Compound	Space group	Case	Method	Remark	Result
an extra Pt atom in amorphous Ru50Zr50	-	relaxed from the largest voids, mean over sites	RPBE on r²SCAN geometries	not checked against measurements; a learned potential made the glass	E<sub>sol</sub> (ref. bulk Pt) -1.35 eV; E<sub>sol</sub> at the saddle point of the easiest hop, referenced to bulk Pt -0.22 eV
additional W atom dissolved in a-SiC:H (42% H)	-	charge +3, Fermi level at mid-gap, mean over cells' lowest sites	r2SCAN	not checked against measurements; the glass is a bond-switching model; charge or spin leaves the guest in some cells	E<sub>sol</sub> (ref. bulk W) 8.26 eV; solution energy relative to a free W atom 0.34 eV
Ti_i in amorphous HfSiO<sub>4</sub>	-	charge +1, Fermi level at mid-gap, mean over cells' lowest sites	r2SCAN	not checked against measurements; a learned potential made the glass; charge or spin leaves the guest in some cells	E<sub>sol</sub> (ref. bulk Ti) -0.46 eV; solution energy relative to a free Ti atom -5.10 eV
an extra K atom in amorphous Ta40W35Si25	-	relaxed from the largest voids, mean over sites	RPBE on r²SCAN geometries	not checked against measurements; a learned potential made the glass	E<sub>sol</sub> (ref. bulk K) 6.11 eV
Ta<sub>5</sub>N<sub>6</sub>	No. 193	W interstitial	RPBE on r²SCAN geometries	not checked against measurements	dissolution energy of W, referenced to bulk W 3.73 eV
Ir_i in amorphous Al<sub>2</sub>SiO<sub>5</sub>	-	charge -1, Fermi level at mid-gap, mean over cells' lowest sites	PBEsol on r²SCAN geometries	not checked against measurements; a learned potential made the glass	E<sub>sol</sub> (ref. bulk Ir) 4.49 eV; solution energy relative to a free Ir atom -3.89 eV
SiO<sub>2</sub> glass of ordinary density modelled by the bond-switching method	-	one HF molecule, at one cell's lowest site, centred 2.64 Å from the nearest atom of the undisturbed glass, closest contact H to O 1.75 Å	r²SCAN+rVV10	not checked against measurements; the glass is a bond-switching model	solution energy E<sub>sol</sub> (gas-phase reference, negative = bound) -0.50 eV; zero-point energy correction to the solution energy 0.07 eV
Ta4N5	I4/m	B trapped at a vacancy of Ta, B next to 3 N, including the vacancy's formation, B taken from B2H6 with release of H2, removed Ta referred to the pure element	r²SCAN+rVV10 on rescaled r²SCAN geometries	not checked against measurements	solution energy without ZPE correction 2.94 eV; impurity solution energy after r2SCAN zero-point correction 2.64 eV
vitreous Na<sub>2</sub>Si<sub>2</sub>O<sub>5</sub>	-	one He atom, at one cell's lowest site, centred 2.51 Å from the nearest atom of the undisturbed glass, closest contact He to Na 2.54 Å	r²SCAN+rVV10	not checked against measurements; a learned potential made the glass	solution energy E<sub>sol</sub> (gas-phase reference, negative = bound) -0.02 eV; zero-point energy correction to the solution energy 0.03 eV
Ni<sub>2</sub>Si (dinickel silicide)	No. 62	P interstitial, most stable site, P takes a site of Si and pushes that atom out, P next to 9 Ni, host Ni/Si displaced off the lattice sites, P taken from PH3 with release of H2	RPBE on rescaled r²SCAN geometries	not checked against measurements; the lowest interstitial has a host atom off its site, which may take a high barrier to reach; in the undisturbed crystal it would dissolve less, bind to vacancies more strongly and perhaps move faster	solution energy without ZPE correction 3.23 eV; impurity solution energy after r2SCAN zero-point correction 3.08 eV
Mo<sub>3</sub>Al	No. 223	C interstitial, most stable site, C next to 4 Mo and 2 Al, C taken from diamond	RPBE on rescaled r²SCAN geometries	not checked against measurements	solution energy without ZPE correction 2.38 eV
ZrSi<sub>2</sub> (zirconium disilicide)	No. 63	Fe at the Si position, the lowest of the inequivalent sites	optB86b-vdW on r²SCAN geometries	not checked against measurements	defect formation energy of dissolved Fe, chemical potentials fixed by bulk Fe and bulk Si 1.10 eV
ZrC	Fm-3m	interstitial O, most stable site, O takes a site of C and pushes that atom out, O next to 6 Zr and 1 C, host C displaced off the lattice sites, O taken from H2O with release of H2	RPBE on rescaled r²SCAN geometries	not checked against measurements	solution energy without ZPE correction 1.64 eV; impurity solution energy after r2SCAN zero-point correction 1.41 eV
CoSi<sub>2</sub> (cobalt disilicide)	No. 225	Pd at the Co position	r2SCAN	not checked against measurements	defect formation energy of dissolved Pd, chemical potentials fixed by bulk Pd and bulk Co 0.50 eV
MoC (molybdenum monocarbide)	No. 187	Ta at the Mo position	PBEsol on r²SCAN geometries	not checked against measurements	defect formation energy of dissolved Ta, chemical potentials fixed by bulk Ta and bulk Mo -0.13 eV
single Ga interstitial in amorphous SiO<sub>2</sub> containing one OH group for every six Si atoms	-	charge +2, Fermi level at mid-gap, mean over cells' lowest sites	r2SCAN	not checked against measurements; the glass is a bond-switching model	E<sub>sol</sub> (ref. bulk Ga) 3.40 eV; solution energy relative to a free Ga atom 0.57 eV
Ti<sub>2</sub>N (dititanium nitride)	No. 136	Cr at the Ti position	optB86b-vdW on r²SCAN geometries	not checked against measurements	defect formation energy of dissolved Cr, chemical potentials fixed by bulk Cr and bulk Ti 1.54 eV
MoP (molybdenum phosphide)	No. 187	Ta at the Mo position, rich limits set by the pure elements or spontaneous vacancies, ignoring other compounds	PBEsol on r²SCAN geometries	not checked against measurements	defect formation energy of dissolved Ta, Mo-rich chemical potentials, bulk Ta reference -0.30 eV; defect formation energy of dissolved Ta, P-rich chemical potentials, bulk Ta reference -1.82 eV
Nb_i in amorphous Si<sub>3</sub>N<sub>4</sub>	-	charge 0, mean over cells' lowest sites	HSE06 on r²SCAN geometries	not checked against measurements; a learned potential made the glass; the guest binds to a flaw of the glass in some cells	solution energy relative to a free Nb atom -4.99 eV
La_i in amorphous La<sub>2</sub>Si<sub>2</sub>O<sub>7</sub>	-	charge +3, Fermi level at mid-gap, mean over cells' lowest sites	r2SCAN	not checked against measurements; a learned potential made the glass	E<sub>sol</sub> (ref. bulk La) -4.83 eV; solution energy relative to a free La atom -8.76 eV
NiSi<sub>2</sub> (nickel disilicide)	No. 225	Sn at the Si position, rich limits set by the pure elements or spontaneous vacancies, ignoring other compounds	r2SCAN	not checked against measurements	defect formation energy of dissolved Sn, Ni-rich chemical potentials, bulk Sn reference 1.14 eV; defect formation energy of dissolved Sn, Si-rich chemical potentials, bulk Sn reference 1.30 eV
TiC (titanium carbide)	No. 225	S bound to the Ti vacancy, S next to 5 Ti and 6 C, host C displaced off the lattice sites, including the vacancy's formation, S taken from H2S with release of H2, removed Ti referred to the pure element	PBEsol on rescaled r²SCAN geometries	not checked against measurements	solution energy without ZPE correction 5.36 eV; impurity solution energy after r2SCAN zero-point correction 5.30 eV
CuAl<sub>2</sub> (copper dialuminide)	No. 140	vanadium at the Cu position, rich limits set by the pure elements or spontaneous vacancies, ignoring other compounds	RPBE on r²SCAN geometries	not checked against measurements	defect formation energy of dissolved V, Cu-rich chemical potentials, bulk V reference 1.05 eV; defect formation energy of dissolved V, Al-rich chemical potentials, bulk V reference 0.60 eV
TiN (titanium nitride)	No. 225	Sc at the Ti position, rich limits set by the pure elements or spontaneous vacancies, ignoring other compounds	optB86b-vdW on r²SCAN geometries	not checked against measurements	defect formation energy of dissolved Sc, Ti-rich chemical potentials, bulk Sc reference -1.26 eV; defect formation energy of dissolved Sc, N-rich chemical potentials, bulk Sc reference -3.77 eV